compound  symmetry  case  method  remark  result
3C-CSi  -  hydrogen interstitial defect next to a phosphorus dopant on a silicon site (H$_{i}$–P$_{Si}$), S = 1/2 defect in 3C, Q = +1, ~C_3v  PBEsol on HSE06 geometries  this charge is never the stable one  net spin on all the C atoms 0.33 electrons; net spin on all the H atoms 0.04 electrons; net spin on all the P atoms 0.28 electrons; net spin on all the Si atoms 0.35 electrons
monoclinic HfO$_2$  No. 14  tantalum dopant on a hafnium site next to a nitrogen dopant on an oxygen site (Ta$_{Hf}$–N$_{O}$), charge -1, spin 1/2, on the O site with 4 Hf at a mean 2.20 Å, about C1 symmetry, nucleus: N with 3 Hf at 2.11 to 2.16 Å and 1 Ta at 2.12 Å, part of the defect, 2.12 Å from the atom with the most spin  r2SCAN on HSE06 geometries  in a test radical the isotropic part was over 25% off the all-electron value  isotropic ¹⁴N hyperfine coupling a -0.52 MHz; axial ¹⁴N hyperfine coupling b (A∥ = a + 2b) 1.24 MHz
amorphous oxide with a metal composition of In:Ga:Zn = 4:1:1  -  O atom (bonded to 2 In, 1 Ga and 1 Zn; 2.55 Å from the defect) at an O vacancy holding one H (charge -1; as H on metal; the missing O was bonded to 1 In and 2 Ga; nearest metals Ga at 1.6 Å, In at 1.7 Å, Ga at 2.1 Å, In at 3.5 Å and In at 3.6 Å)  r²SCAN  such values missed their lab check; a learned potential made the glass; it may ionize in a larger cell; metals trap two of the electrons, and in HSE06 such forms are almost never as stable as charge +1  quadrupole coupling C_Q of ¹⁷O 1.85 MHz; field-gradient asymmetry η 0.32
β-Si3N4(0001) with 6.0 NH2 and 6.0 NH per nm²  -  band of the antisymmetric Si-N stretch of NH bonded to two Si (one mode per cell) at the reacting site after the step N-H* + MoCl5 → N-MoCl4* + HCl, 1.5 nm² cell  rev-vdW-DF2  not checked against measurements; other bonds also changed, which the equation doesn't show; the product may have lower forms; less sure, as it couples to atoms that were held  infrared intensity (per cell, field normal to the surface) 1.0 km/mol
W(CH$_3$)$_2$(CH)* fragmentation step giving W(CH$_3$)(CH)* + CH$_3$* on an W(110) slab  -  -  optB88-vdW//rev-vdW-DF2  this method puts whole depositions too far uphill  reaction energy (each species adsorbed separately) -0.23 eV
initially bare amorphous Al2O3, after adsorbing 9.9 HBr per nm²  -  1.11 nm² cell  r2SCAN+rVV10  a rebuilt layer, which a real surface needn't reach; from a provisional projection; one patch of a glass that a learned potential made  mean H-O ICOHP (added H bonded to 1 O) -8.96 eV; mean H-O bond order ICOBI (added H bonded to 1 O) 0.73
reaction Ni(EtCp)2* → Ni(EtCp)* + (EtCp)* on Al/Ni-terminated NiAl(110) precovered with 2.4 (EtCp) per nm²  -  simulation cell of 1.64 nm² in the surface plane  harmonic transition-state theory on RPBE//rev-vdW-DF2  the layer rearranges into a higher form than its reference, and a lower one may exist; the search may have missed a lower arrangement of the layer; DFT didn't follow the whole path; the saddle is mainly another motion than the bond's breaking; may be too fast, as any rise to the separated fragments isn't counted; the reactant is unbound in this method, so this means little  log10 of the forward rate constant in s⁻¹ (200 °C) -29.7; log10 of the forward rate constant in s⁻¹ (300 °C) -22.5; log10 of the forward rate constant in s⁻¹ (400 °C) -17.5
amorphous SiO$_2$ (densified)  -  reaction Si-O + HCl → Si-Cl + H-O of one molecule with one Si-O bond, Si–O site (1.65 Å, chosen for a low product energy), reactant complex: attacked Si bonded to 4 O, leaving O to 2 Si, angle 123° relative to the bond  r2SCAN+rVV10  the glass is a bond-switching model  Bader charge of the attacked Si 3.26 e; Bader charge of the leaving O -1.63 e; Bader charge of the molecule's Cl -0.32 e; Bader charge of the transferred H 0.32 e
near-interface Si dangling bond (two C and one O back-bonds) at SiO$_2$/3C-SiC(001)  -  0.8 Å into the 3C-SiC from interface 1, total charge 0, reaction: Si• + H2O → Si-OH + H  HISS  one path at one site in one model; the bonds that change differ from those named; the products have a lower arrangement; not checked against measurements  reaction energy (final less initial state) 1.64 eV
amorphous In-Ga-Zn oxide (In:Ga:Zn = 2:1:2)  -  O atom (neighbours Ga at 1.81 Å (which has 4 O), Zn at 2.00 Å (4 O), In at 2.11 Å (5 O)), defect-free, quenched sample 6, 1 eV broadening, energy scale calibrated to ZnO's measured peak  r2SCAN with a full core hole  such values missed their lab check; a learned potential made the glass  onset of the O K-edge absorption (where the cross-section reaches 0.25 Mb) 532.20 eV; centroid of the O K-edge absorption (over 528 to 548 eV) 538.32 eV; peak energy of the O K-edge absorption (1st of 3 peaks) 534.7 eV; peak energy of the O K-edge absorption (2nd of 3 peaks) 536.4 eV; peak energy of the O K-edge absorption (3rd of 3 peaks) 544.9 eV
m-O$_2$Zr  -  gallium dopant on a zirconium site next to a carbon dopant on an oxygen site (Ga$_{Zr}$–C$_{O}$), charge +3, at a 3-fold site of O, C1 symmetry, local vibrational mode: the 2nd highest of 3  PBEsol at r2SCAN's lattice  its lab check passed, but had no case like this  harmonic wavenumber 1399 cm-1
polar Pca21 HfO$_2$ containing 12.5 Y atoms per 100 cation sites and 3.12 compensating vacancies per 100 O sites (dopants successively filling adjacent cation sheets normal to [001])  -  uniform P → −P switching, polar ↔ spacer layer conversion, unstressed Hf$_{28}$Y$_4$O$_{62}$ cell  r²SCAN  not checked against measurements; a more distorted form of the stress-free polar phase is lower  switching barrier 34.8 meV per formula unit; energy of the reversed state relative to the start, with the dopants left in place 18.1 meV per formula unit; spontaneous polarization (half the charge switched along c) 41.6 μC/cm²